Calculated properties

| formula | space group | case | method | remark | result |
|---|---|---|---|---|---|
| Zn2Pt2Rh2VNb | C222 | - | DFT-HSE06 | without LO-TO splitting | highest-frequency Γ mode without LO–TO splitting 265 cm^-1 |
| ScCsS2 | P6_3/mmc | at 1.5 GPa | DD-r2SCANH | - | calculated Eg^dir 4.176 eV |
| V3Mo2 | R-3m | - | PET-OMat-S (machine-learned potential) | - | average volume per atom 14 A^3/atom |
| Sn2CdPbSe4 | C2/m | (010) in-plane biaxial strain of +3%, no out-of-plane cell relaxation | DFT-r2SCAN | - | elastic strain energy 13.38 meV per atom; average in-plane stress (tensile positive) 2.289 GPa |
| GaIn2P3 | P3m1 | (0001) in-plane biaxial strain of -2.25%, no out-of-plane cell relaxation | PBEsol+D3(BJ) | - | elastic strain energy 14.82 meV per atom; average in-plane stress (tensile positive) -4.571 GPa |
| Cu2NiBa | R3m | - | DFT-HSE06 | - | C13 18.25 GPa; C33 92.56 GPa; C44 8.13 GPa; Poisson's ratio (Voigt–Reuss–Hill average) 0.329 |
| HfAu4Zn | Cmmm | - | DFT-PBEsol | - | average volume per atom 17 A^3/atom |
| CsMgAgS2 | Cmme | +3% biaxial strain in the (010) plane | HISS+SOC | - | calculated bandgap 3.9 eV |
| Pt9CoMn2 | P-3m1 | - | DFT (LDA) | not the ground state | net magnetization 0.9 μB/atom |
| ReRh2 | Cmcm | at 7.5 GPa | DFT-r2SCAN | - | N(E) within ~0.2 eV of EF 0.586 states/eV per atom |
| TaAlSr2O6 | I4/m | - | DFT-r2SCAN | - | arithmetic mean of the Voigt and Reuss shear moduli 119.2 GPa; isotropic Young's modulus in the Voigt–Reuss–Hill (VRH) scheme 295.2 GPa; C11 354.6 GPa; C12 90.29 GPa; C13 120.4 GPa |
| Co3MnB2 | Fmm2 | - | PBEsol+DMFT | - | largest long-lived d-shell local moment in the paramagnetic state 2.273 Bohr magnetons; largest equal-time local magnetic moment of any d shell 2.812 Bohr magnetons |
| Zn4RbP2As | P4/mmm | - | r2SCAN+SOC | - | conduction-band effective mass 0.22 mₑ |
| RbBrF2 | R-3m | -0.75% (0001) biaxial strain | DFT-r2SCAN | - | lowest zone-center optical phonon frequency (negative if imaginary) 67.80 cm^-1; mean electronic dielectric constant ε∞ 2.115; polarization-averaged long-wavelength refractive index 1.454; birefringence (ne − no) 0.203 |
| ZnHgCd2S4 | P3m1 | - | PET-MAD-S 1.6+D3(BJ) (machine-learned potential) | - | enthalpy of formation -0.7 eV atom⁻¹ |
| NaAlS2 | R3m | - | DFT-r2SCAN | doubtful | hole conductivity effective mass (directional harmonic mean) 0.823 mₑ |
| SrLaAg2Si2 | P-3m1 | on the lattice of SrLaAg2Ge2 | DFT-r2SCAN | - | lowest zone-center optical phonon frequency (negative if imaginary) 77.03 cm^-1 |
| Cd3HgS3Te | Pmm2 | - | DFT-PBEsol | - | lowest zone-center optical phonon frequency (negative if imaginary) 19.65 cm^-1 |
| VTi2C3 | P4/mmm | - | r2SCAN+SOC | - | enthalpy of formation -0.9 eV atom⁻¹ |
| BaCaC2O6 | P21/m | - | DFT-HSE06 | - | enthalpy of formation -2.4 eV atom⁻¹ |
| Ta2Li2SeS3 | P3m1 | - | PET-OMat-S (machine-learned potential) | - | average volume per atom 16 A^3/atom |
| Ru2SrO6 | P-31m | (0001) in-plane biaxial strain of -4.5%, no out-of-plane cell relaxation | PET-MAD-S 1.6+D3(BJ) (machine-learned potential) | - | elastic strain energy 60.30 meV per atom; average in-plane stress (tensile positive) -16.99 GPa |
| CuZrSc4 | P4/mmm | - | DFT (LDA) | - | enthalpy of formation -0.1 eV atom⁻¹ |
| LiIrSe2 | R-3m | - | DFT-r2SCAN | - | calculated bandgap 1.1 eV |
| ZrGe2O6 | P-31m | - | WC | - | calculated Eg^dir 3.679 eV |
| MoBiSr4H4 | Cmmm | - | HISS | doubtful: the cell and its end members may not have kept one structure | E_mix (ref. Sr2BiH2 and Sr2MoH2, both I4/mmm) -50.37 meV per atom |
| SiAsS | P-1 | - | vdW-DF3-opt1 | - | enthalpy of formation -0.4 eV atom⁻¹ |
| Pd3SeS5 | R3 | - | DFT (LDA) | - | N(E) within ~0.2 eV of EF 0.336 states/eV per atom |
| CaAuO2 | C2/m | - | r2SCAN+D3(BJ)-ATM | - | conduction-band effective mass 0.39 mₑ |
| Heusler InPd2Zr | - | - | DFT-r2SCAN | - | N(E) within ~0.2 eV of EF 0.652 states/eV per atom; Fermi velocity averaged over the Fermi surface 4.172 10⁵ m/s |
| HfPtNiZn | F-43m | - | PBEsol+DMFT | - | largest long-lived d-shell local moment in the paramagnetic state 0.106 Bohr magnetons; largest equal-time local magnetic moment of any d shell 0.998 Bohr magnetons; quasiparticle mass enhancement factor m*/mb 1.188 |
| RuTi3 | Pm-3n | - | TPSS | - | calculated bandgap 0.0 eV |